DFT results

[HSE06 ΔSCF on r2SCAN geometries] amorphous In-Ga-Zn-O (In:Ga:Zn = 3:1:2), O atom (of a hydroxyl; neighbours Zn at 1.92 Å (which has 4 O), Zn at 2.03 Å (5 O), Zn at 2.15 Å (4 O); H at 0.973 Å; 0.97 Å from the defect) at interstitial H (charge +1; as a hydroxyl; nearest metals Zn at 2.4 Å, Zn at 2.5 Å, Zn at 2.7 Å, Zn at 2.8 Å and Ga at 3.1 Å) (remark: a learned potential made the glass; without the cell's charged background, about 0.2 eV higher per unit of positive charge): O 1s BE shift vs. mean O BE of the defect-free film = 1.85 eV
[DFT-LDA] Pca21-phase ZrO2 with scandium on 6.25% of its cation sites, 1.56% of its O sites vacant to compensate and a further 3.12% vacant without compensation, stress-free, one quasi-random Zr30Sc2O61 cell, uniform polarization reversal with the polar and spacer layers swapping roles (remark: not checked against measurements): energy offset of the reversed-polarization state from the starting state, without dopant migration = 15.8 meV per formula unit, Ps = ΔP/2 along the c axis = 55.4 μC/cm²
[HSE06-D3(BJ)//r2SCAN+rVV10 with a ωB97M-V cluster correction] β-phase Si3N4(0001) at coverages of 6.0 NH2 nm⁻² and 6.0 NH nm⁻², reaction N-SiH2(NHtBu)* + H → N-SiH(NHtBu)* + H2 (hydrogen abstraction by a radical; following N-H* + SiH2(NHtBu)2 → N-SiH2(NHtBu)* + tBuNH2; the grafted Si is bonded to one NH of the surface), 1.50 nm² cell (remark: not checked against measurements): Ea (from the adsorbed state) = 0.08 eV, barrier height measured from the separated reactants = 0.04 eV, Ea,rev (from adsorbed products) = 0.54 eV, overall ΔE‡ including the desorption step (greatest rise from any state to any that follows it) = 0.08 eV
[r2SCAN on HSE06 geometries] monoclinic ZrO2 (P21/c), Cr on Zr's site, charge -2, spin 2, about C1 symmetry, nucleus: Zr with 7 O at 2.05 to 2.32 Å, 3.52 Å from the atom with the most spin (remark: hardly checked against measurements for such a metal; the isotropic part is numerically unsure by about 3 MHz; the isotropic part lacks core polarization; in a test radical the isotropic part was over 25% off the all-electron value): a_iso(⁹¹Zr) = -0.70 MHz
[RPBE + transition-state theory with r2SCAN vibrations] surface Si vacancy on C11b WSi2(103) with Si/W termination, ideal cut (remark: the same calculation in r2SCAN missed its lab check on pure metals' adatoms; this ideal face wouldn't be stable in equilibrium): log10 D_defect (cm²/s) at 300 °C, ⊥ [010] = -13.0
[ωB97M-V/C-PCM//B3LYP-D4] reaction in water of the H2F3⁻ anion with the silicon nitride model compound Si(NHSiH3)2(NH2)-NHSiH3 to break the Si–N bond, 3 further explicit waters, etchant at 1 mol/L, associative path (remark: this method missed its lab check; the change with temperature is unreliable; probably overstates the barrier, as another protonated group would leave first; ωB97M-V's Si-N barriers are far below those from measured etch rates): log10 of the per-bond transition state theory rate in s⁻¹ at 80 °C in 1 M etchant = 5.8
[harmonic transition-state theory on RPBE//rev-vdW-DF2] reaction AlH(CH3)2* → AlH(CH3)* + CH3* on Al/Sc-terminated Al3Sc(111) precovered with 2.5 (MeCp) per nm², 2.03 nm² cell (remark: the surface itself rearranges; the layer rearranges into a higher form than its reference, and a lower one may exist; may include a further rebuilding of the surface): log10 k_fwd (s⁻¹) at 200 °C = 6.9, log10 k_fwd (s⁻¹) at 300 °C = 7.9, log10 k_fwd (s⁻¹) at 400 °C = 8.6
[r2SCAN+rVV10//rev-vdW-DF2] CH2CNCH2(ads) → CH2NCCH(ads) + H(ads) on Al/Cu-terminated η2-CuAl(001) in the b < c < a axis setting (remark: the same calculation in rev-vdW-DF2 missed its lab check): forward activation barrier from the adsorbed reactant = 1.83 eV
[r2SCAN meta-GGA] amorphous ternary oxide containing indium and gallium in a mole ratio of 1 to 5, O atom (neighbours Ga at 1.93 Å (which has 5 O), Ga at 1.96 Å (4 O), In at 2.10 Å (6 O), In at 2.28 Å (6 O); 3.58 Å from the defect) at an O vacancy (charge +2; the missing O was bonded to 3 Ga; nearest metals Ga at 1.6 Å, Ga at 2.4 Å, Ga at 3.1 Å, In at 3.3 Å and Ga at 3.6 Å) (remark: not checked against measurements; a learned potential made the glass; includes a lasting rearrangement of the glass; without the cell's charged background, about 0.2 eV higher per unit of positive charge; with the core hole its sign may differ): initial-state O 1s core-level shift (CLS) from the mean O binding energy in the defect-free film = 0.39 eV, O 1s BE shift (initial state only, same atom, defective minus pristine) = 0.59 eV
[PBEsol on rescaled r2SCAN geometries] intermetallic Ni2Al3 (P-3m1, no. 164), freestanding 1-nm-thick (11-20)-oriented thin film, 5 atomic layers, 300 K, current along [0001] (remark: not checked against measurements): width-normalized ballistic conductance = 7.42 G₀/nm, ballistic conductance per unit area = 0.575 ×10¹⁵ S/m², ratio of ballistic conductance per cross-sectional area to that of the bulk = 1.24, relative conductivity σ/σ_bulk (constant-τ approximation, same τ for both) = 0.962
[RPBE] Hf diffusion along the (11-21)[1-100] symmetric tilt grain boundary in hcp Ru (remark: the same calculation in r2SCAN missed its lab check): E_seg relative to the most stable bulk Ru site (negative = bound) = -0.46 eV
[HSE06 hybrid DFT] cristobalite-like GeSe2 (I-42d, no. 122), Cr_i defect (remark: this charge state isn't settled): nearest-neighbor Cr-Se distance (charge state +2) = 2.51 Å, nearest-neighbor Cr-Se distance (charge state +1) = 2.57 Å, nearest-neighbor Cr-Se distance (charge state 0) = 2.51 Å, nearest-neighbor Cr-Se distance (charge state -1) = 2.50 Å, nearest-neighbor Cr-Se distance (charge state -3) = 2.40 Å, nearest-neighbor Cr-Ge distance (charge state -4) = 2.45 Å
[HSE06 on r2SCAN geometries] amorphous Ga-Zn oxide (Ga:Zn = 5:1), Ga atom (bonded to 4 O; 3.99 Å from the defect) at an O vacancy (charge +2; the missing O was bonded to 3 Ga; nearest metals Ga at 1.9 Å, Ga at 2.2 Å, Ga at 2.3 Å, Ga at 3.0 Å and Ga at 3.5 Å) (remark: such values missed their lab check; a learned potential made the glass): quadrupole interaction constant C_Q of the ⁷¹Ga nucleus = -16.4 MHz
[HSE06 hybrid DFT] α-Al2O3 (R-3c), C on O's site next to Mg on Al's site, in its lowest form at each charge (remark: the supercell may bias an open shell's anisotropy; its two charges lie on unlike sites or axes; a charge isn't stable at this strain; not checked against measurements): Fermi level above EV at which the stable charge state changes between +1 and 0, with -2% biaxial strain in the (001) plane = 3.253 eV
[DFT-LDA] Ca/Ti co-doped zinc-blende Al0.67Sc0.33N (4.17% Ca and 4.17% Ti, as fractions of cation sites), stress-free, one quasi-random Al28Sc16Ti2Ca2N48 cell (remark: not checked against measurements): energy relative to the wurtzite-type (B4) structure = 122.1 meV per formula unit
[optB88-vdW//rev-vdW-DF2] reaction Hf(NH2)Cp2Cl2* → HfCp2(NH)Cl2* + H* on Hf/N-terminated HfN(100) (remark: the same calculation in rev-vdW-DF2 missed its lab check; an adsorbate's ring lies on the surface, and has nearly left its metal): forward activation barrier from the adsorbed reactant = 0.95 eV
[r2SCAN meta-GGA] amorphous ternary oxide containing gallium and zinc in a mole ratio of 1 to 1, Zn atom (neighbours O at 1.95, 2.00 and 2.00 Å; H at 1.73 Å; nearest metal Ga at 2.93 Å; 1.73 Å from the defect) at an O vacancy holding one H (charge +1; as H on metal; the missing O was bonded to 1 Ga and 3 Zn; nearest metals Zn at 1.7 Å, Zn at 2.0 Å, Ga at 2.1 Å, Zn at 2.9 Å and Ga at 3.4 Å) (remark: not checked against measurements; a learned potential made the glass; without the cell's charged background, about 0.2 eV higher per unit of positive charge; with the core hole its sign may differ): initial-state Zn 1s core-level shift (CLS) from the mean Zn binding energy in the defect-free film = 0.62 eV, Zn 1s BE shift (initial state only, same atom, defective minus pristine) = 0.46 eV
[r2SCAN+rVV10] a-Ta2O5 surface with OH coverage of 4.7 nm⁻², etch step *Ta + *OH + HF(g) + NH3(g) → *Ta-F + H2O(g) + NH3(g) (HF turning OH into H2O, with NH3 as the proton's relay), at a site with one Ta that starts bonded to O at 1.88, O at 1.89, O at 1.90, O at 1.91 and O at 2.05 Å, 1.27 nm² cell (remark: not checked against measurements; a better way to the gas may need less; a higher saddle may lie on the way; one patch of a glass that a learned potential made; the saddle covers only a later part of the step; the surface is metastable, as it has a lower form): effective activation energy Ea,eff (largest rise from any state to any subsequent state, desorption included) = 1.64 eV
[ωB97M-V/SMD//B3LYP-D4] cleavage of the Si–Ge bond by aqueous F⁻ in the Si(GeH3)(OH)2-GeH3 cluster model of SiGe, 1 further explicit water, etchant at 1 mol/L, associative path (remark: this method missed its lab check; the change with temperature is unreliable; with so few waters the barrier may be far off; ωB97M-V's barriers for Ge and SiGe are far above those from measured etch rates): ΔG‡ at 80 °C (maximum rise in G from the reactants or any prior minimum) = 18.9 kJ/mol, log10 of the per-bond transition state theory rate in s⁻¹ at 80 °C in 1 M etchant = 10.1
[PBEsol ΔSCF on r2SCAN geometries] orthorhombic Hf0.5Zr0.5O2 film between (001)-oriented tungsten electrodes, with 6.0 extra oxygen atoms per square nanometer, Hf atom (bonded to 6 O at 2.01 to 2.23 Å; 2.1 Å from the defect's centre; 3.1 Å into the orthorhombic Hf0.5Zr0.5O2 from the electrode's outer plane that the polarization points away from) at an O vacancy (1.4 Å outside the electrode's outer plane that the polarization points away from) in a stack (remark: atoms' shifts narrowly missed their lab check; one small model of the interface; the stack has a lower, rebuilt form; atoms move off their sites; the defect has rebonded away from its first site; the shift's zero is unsure by a few tenths of an eV; the frozen core made Hf's shifts 21% too large in test molecules): Hf 4f core-level shift from the average 3–5.5 Å-from-metal line of undefected orthorhombic Hf0.5Zr0.5O2 = -0.27 eV, initial-state part of the Hf 4f shift (relative to the mean line 3 to 5.5 Å from the metal in the orthorhombic Hf0.5Zr0.5O2 without the defect) = -0.16 eV, final-state (screening) part of the Hf 4f shift (relative to the mean line 3 to 5.5 Å from the metal in the orthorhombic Hf0.5Zr0.5O2 without the defect) = -0.11 eV
[r2SCAN-D4/SMD//B3LYP-D4] aqueous cleavage of the Si-Ge bond of Si(OH)-Ge at a corner of a ten-atom cage cut from silicon and capped with H, as on a (111) face, with Si elsewhere (a cluster model of SiGe) by HF2⁻, 3 further explicit waters, etchant at 1 mol/L, associative path (remark: this method missed its lab check): complexation free energy at 25 °C (reactant complex minus separated reactants) = 11.2 kJ/mol, ΔG of TS1 for Si-F bond formation at 25 °C with respect to the separate reactants = 43.1 kJ/mol, Gibbs energy change from the separated reactants to the first intermediate (adduct) at 25 °C = 29.4 kJ/mol, ΔG of the second intermediate vs. separated reactants (bond broken, new group bound to the center, 25 °C) = 36.0 kJ/mol, G_rel of the 3rd TS (H transfer, T = 25 °C, zero at separated reactants) = 35.6 kJ/mol, Gibbs free energy of the product complex relative to the separated reactants at 25 °C = -34.4 kJ/mol
[r2SCAN meta-GGA] palladium silicide PdSi (Pnma, no. 62), MnP-type structure, axes b < a < c, in tension along [010], other stresses relaxed (remark: not checked against measurements; approximate; only a few wavevectors were tested): true stress at the onset of the first instability (elastic) = 12.1 GPa, tensile engineering strain at first instability = 12.5 %
[harmonic transition-state theory on rev-vdW-DF2] the reaction Rh(CH2CHCH2)* → Rh* + CH2CHCH2* on Rh(100) (remark: this method missed its lab check on barriers; an earlier saddle may be higher): log10 k_fwd (s⁻¹) at 200 °C = 10.6, log10 k_fwd (s⁻¹) at 300 °C = 11.0, log10 k_fwd (s⁻¹) at 400 °C = 11.3, log10 kb (s⁻¹ per site, unit coverages) at 300 °C = 10.0
[r2SCAN meta-GGA] O-vacancy–2F complex near the interface of a SiO2 overlayer on the polar GaN faces, 1.4 Å into the amorphous SiO2 from interface 2, the N face, (000-1), of GaN against SiO2 (remark: one site in one model; includes a wider rearrangement of the stack; not checked against measurements): binding energy relative to 2 free F atoms (positive if bound), Fermi level at the VBM of GaN = 6.27 eV, binding energy w.r.t. 2 gas-phase F atoms (positive when bound), mid-gap Fermi level of GaN = 8.64 eV